First-principles data

Formula & Symmetry & Case & Theory & Remark & Result \\
\hline
Pd$_2$CuSn & P4/mmm & at 6 GPa & DFT-PBEsol & without LO-TO splitting & ω$_{max}$(Γ) 226 cm^-1 \\
Pt$_2$MoTeSe$_5$ & Cm & - & DFT-r2SCAN & doubtful: it relaxed to a cell whose proportions differ from the given one's by over 8% & G$_{Hill}$ 13.16 GPa; isotropic Young's modulus in the Voigt–Reuss–Hill (VRH) scheme 33.89 GPa; ν$_H$ 0.288; aggregate compressional wave velocity V$_P$ 2.402 km s⁻¹; S-wave velocity of the polycrystalline material 1.311 km s⁻¹ \\
SnAu2SbBi2 & Cm & at 1 GPa & HISS+SOC & doubtful: the k-mesh, or the interpolation on it, may be too coarse & average DOS within approximately ±0.2 eV of the Fermi level 0.278 states/eV per atom \\
Cs$_2$La$_2$TeSe$_3$ & P3m1 & - & evGW0@r2SCAN & - & calculated smallest valence-to-conduction band gap at the same k-point 3.467 eV \\